According to r2SCAN-D4/SMD//B3LYP-D4, the aqueous cleavage of the Si-O bond of C8H24O4Si4 (SMILES C[Si]1(C)O[Si](C)(C)O[Si:1](C)(C)[O:2][Si](C)(C)O1, between its mapped atoms) by OH⁻ (3 additional explicit water molecules, 1 M etchant, associative mechanism) (remark: this method missed its lab check; the change with temperature is unreliable) has a log10 of the pseudo-first-order Eyring rate constant per bond in s⁻¹ at 80 °C and 1 mol/L etchant of -1.8.
According to ωB97M-V/C-PCM//B3LYP-D4, the two-HF pathway for Ga–N cleavage in the Ga(OH)2(H2O)-NHGa(OH)2(H2O) model of GaN in aqueous solution (1 M pre-complexed etchant, +3 explicit H2O, new metal-ligand bond forms first) (remark: this method missed its lab check; the change with temperature is unreliable; rough, as its top isn't a saddle; the metal has fewer neighbors than in many solids, so may react far more easily than its film; the metal may hold too few waters; ωB97M-V's barriers on metals are below measured ones; forms with a further bridge, which can be much lower, were left out) has a per-bond log10 TST rate (rate in s⁻¹) for 1 M preassociated etchant at T = 80 °C of 3.3.
According to r2SCAN-D4/SMD//B3LYP-D4, the aqueous oxidation of the Si-Ge bond of Si(GeH3)(OH)2-GeH3 (a cluster model of SiGe) by H2O2 with HF (3 further explicit waters, etchant at 1 mol/L, its parts already together, multistep oxidation) (remark: this method missed its lab check; the change with temperature is unreliable; ωB97M-V's barriers for Ge and SiGe are far above those from measured etch rates) has a per-bond log10 TST rate (rate in s⁻¹) for 1 M preassociated etchant at T = 80 °C of 1.1.
According to LC-ωPBE-D3(BJ)/SMD//B3LYP-D4, the aqueous cleavage of the Si-H bond of Si(SiH3)(PH2)(OH)-H (a cluster model of silicon with phosphorus) by HF (3 further explicit waters, etchant at 1 mol/L, associative path) (remark: this method missed its lab check; the change with temperature is unreliable) has a log10 of the pseudo-first-order Eyring rate constant per bond in s⁻¹ at 80 °C and 1 mol/L etchant of 1.4.